First-principles data

Calculations on an isolated slab with 12 metal-atom layers built from bulk ferroelectric Pca21 Hf0.5Zr0.5O2 in the (001) orientation (polarization along the c axis, alternating Hf/Zr layers, OH⁻ added to the positive side and H⁺ to the negative side, 1 of each per 26 Å² surface cell) with one-shot HSE06 on r²SCAN+rVV10 orbitals and geometries (remark: not checked against measurements; sensitive to the arrangement of H; the k-mesh can miss a band edge) yield an electron affinity (from the bulk band edge, polarization's positive face) of 1.96 eV and an electron affinity (from the bulk band edge, polarization's negative face) of 1.34 eV.
Calculations on polar orthorhombic (Pca21) Hf0.5Zr0.5O2 with Ca on 3.12% of the cation sites and compensating vacancies on 1.56% of the O sites ((001) film at 0% biaxial strain, one quasi-random Zr16Hf15CaO63 cell) with HSE06 on r²SCAN+rVV10 geometries (remark: not checked against measurements) yield a calculated band gap (counting any defect levels) of 5.11 eV.
Calculations on the aqueous cleavage of the Si-Sn bond of SiF3-SnH3 (a cluster model of SiGeSn) by OH⁻ (3 further explicit waters, etchant at 1 mol/L, associative path) with ωB97M-V/SMD//B3LYP-D4 (remark: this method missed its lab check) yield an electronic energy of the fourth transition state relative to the separated reactants (H transfer) of -133.0 kJ/mol, an electronic energy of the fourth intermediate relative to the separated reactants (with the bond broken and a new group on the center) of -149.4 kJ/mol, an electronic energy of the fifth transition state relative to the separated reactants (H transfer) of -129.9 kJ/mol and an electronic energy of the product complex relative to the separated reactants of -229.7 kJ/mol.
With rev-vdW-DF2, we obtain for the reaction Rh(Me-amd)(CO)2* → Rh(CH3NC(CH2)NCH3)(CO)2* + H* on Si-terminated MnP-type RhSi(011) (axes b < a < c) (Me-amd: N,N'-dimethylacetamidinate) a C-H distance in the transition state (breaking bond) of 1.67 Å, a magnitude of the transition state's imaginary frequency (rigid slab) of 747 cm-1, a net Bader charge on the adsorbate in the transition state of -1.36 e and a zero-point correction to the forward barrier of -0.15 eV.
With r²SCAN with semicore states, we obtain for a Zn atom (bonded to 4 O at 1.90 to 2.09 Å) in amorphous mixed oxide of indium, gallium and zinc in the atomic proportions 1:1:2 (non-defective cell, melt-quench realization 3) (remark: such values missed their lab check; a learned potential made the glass) a quadrupole coupling C_Q of ⁶⁷Zn of 27.5 MHz.
Calculations on the reaction [C4H9O3P]H* + Ru(EtCp)2 → [C4H9O3P]Ru(EtCp)* + EtCpH (Ru(EtCp)2 = bis(ethylcyclopentadienyl)ruthenium) at a full inhibitor layer of butylphosphonic acid (bound by BuPO3H2 → PC4H10O3* + ½ H2; 5.6 per nm²), less one molecule per cell, on clean TiN(100) surface (supercell area 1.78 nm², p_gas = 10 Pa) with transition-state theory on optB88-vdW//r²SCAN+rVV10 (remark: not checked against measurements; from a constrained structure, not a true saddle; the final products' energy is unknown; with estimated vibrations) yield a log10 of the net rate per site in s⁻¹, ignoring competing reactions (150 °C) of -70.5, a log10 of the net rate per site in s⁻¹, ignoring competing reactions (250 °C) of -57.2 and a log10 of the net rate per site in s⁻¹, ignoring competing reactions (350 °C) of -48.1.
With transition-state theory on r²SCAN+rVV10, we obtain for the reaction Hacac → acac* + H* (by O-H scission; Hacac = acetylacetone (enol)) on clean (111) surface of platinum (supercell area 1.07 nm², p_gas = 10 Pa) (remark: this method missed its lab check on sticking probabilities; its electronic state is in doubt) a Arrhenius activation energy of the reaction from the adsorbed state (250 °C) of 0.64 eV, a log10 of the prefactor of the reaction from the adsorbed state in s⁻¹ (250 °C) of 14.8, a log10 of the rate constant of the reaction from the adsorbed state in s⁻¹ (250 °C) of 8.6, a log10 of the reverse rate constant in s⁻¹ (250 °C) of 10.9 and a log10 of the reaction probability per collision (250 °C) of 0.0.
Calculations on the reaction [C4H9O3P]H* + Hf(OtBu)4 → [C4H9O3P]Hf(OtBu)3* + tBuOH (Hf(OtBu)4 = tetrakis(tert-butoxo)hafnium) at a full inhibitor layer of butylphosphonic acid (bound by BuPO3H2 + OH* → PC4H10O3* + H2O; 3.3 per nm²), less one molecule per cell, on a-HfO2 with a surface OH coverage of 6.7 per nm² (1.19 nm² surface unit cell) with r²SCAN+rVV10 (remark: one patch of a glass that a learned potential made) yield a Bader charge of the reacting H atom at the transition state of 0.66 e and a Bader charge of the reacting Hf atom at the transition state of 2.65 e.